DFT results

- IrY₄Zn₃ [P4/mmm, tetragonal]: r2SCAN states at Fermi level with spin-orbit coupling 0.68 per eV per atom, cohesive energy with spin-orbit coupling 3.91 eV/atom
- I₂PtTe [P2₁/m, monoclinic]: r2SCAN+rVV10 states at Fermi level with spin-orbit coupling 0.05 per eV per atom
- CNiTa₃ [Cmcm, orthorhombic]: r2SCAN states at Fermi level with spin-orbit coupling 0.72 per eV per atom, cohesive energy with spin-orbit coupling 7.43 eV/atom
- Ce₂Ni₃OsSi₄ [P4̄m2, tetragonal]: r2SCAN states at Fermi level with spin-orbit coupling 0.53 per eV per atom
- AuS₄Ta₂ [Imm2, orthorhombic]: r2SCAN states at Fermi level with spin-orbit coupling 0.45 per eV per atom
- AgAmBaS₃ [C2/m, monoclinic]: r2SCAN+rVV10 states at Fermi level with spin-orbit coupling 0.44 per eV per atom
- HfMn₂V [Fm3̄m, cubic]: r2SCAN states at Fermi level with spin-orbit coupling 1.01 per eV per atom, cohesive energy with spin-orbit coupling 4.32 eV/atom
- Sc2Ir5Si3 [Cmc21]: r2SCAN states at Fermi level with spin-orbit coupling 0.22 per eV per atom, cohesive energy with spin-orbit coupling 6.34 eV/atom
- BaIr [P6₃/mmc, hexagonal]: r2SCAN states at Fermi level with spin-orbit coupling 0.43 per eV per atom
- La₂PtZn₂ [C2/m, monoclinic]: r2SCAN states at Fermi level with spin-orbit coupling 0.84 per eV per atom, cohesive energy with spin-orbit coupling 3.85 eV/atom
- BiCaIn₂ [P4/mmm, tetragonal]: r2SCAN+rVV10 states at Fermi level with spin-orbit coupling 0.40 per eV per atom
- SnSr₆Zn₂ [Immm, orthorhombic]: r2SCAN states at Fermi level with spin-orbit coupling 0.57 per eV per atom
- Ni₂PdPt₂ [C2/m, monoclinic]: r2SCAN states at Fermi level with spin-orbit coupling 0.95 per eV per atom
- Sc4Ta2Ga3C3 [C2/c]: r2SCAN states at Fermi level with spin-orbit coupling 0.35 per eV per atom
- Pt7Sb [Fm-3m]: r2SCAN states at Fermi level with spin-orbit coupling 1.03 per eV per atom
- CoSiTa₄ [I422, tetragonal]: r2SCAN states at Fermi level with spin-orbit coupling 0.80 per eV per atom, cohesive energy with spin-orbit coupling 7.00 eV/atom
- BiIn₅Sn₂ [Pbam, orthorhombic]: r2SCAN states at Fermi level with spin-orbit coupling 0.42 per eV per atom
- CrPtB [Cmcm]: r2SCAN states at Fermi level with spin-orbit coupling 0.44 per eV per atom, cohesive energy with spin-orbit coupling 5.28 eV/atom
- AuMg₂Sc [F4̄3m, cubic]: r2SCAN states at Fermi level with spin-orbit coupling 0.49 per eV per atom
- NbNiAu [C2/m]: r2SCAN states at Fermi level with spin-orbit coupling 0.57 per eV per atom
- Cu₄O₅Pt [P2/m, monoclinic]: r2SCAN states at Fermi level with spin-orbit coupling 0.29 per eV per atom, cohesive energy with spin-orbit coupling 4.21 eV/atom
- PtZn₂ [Pnma, orthorhombic]: r2SCAN states at Fermi level with spin-orbit coupling 0.23 per eV per atom, cohesive energy with spin-orbit coupling 3.17 eV/atom
- AuMg₃Pt₂Y₃ [P6̄2m, hexagonal]: r2SCAN states at Fermi level with spin-orbit coupling 0.77 per eV per atom
- Ir₂NpSi₂ [P4/nmm, tetragonal]: r2SCAN states at Fermi level with spin-orbit coupling 0.50 per eV per atom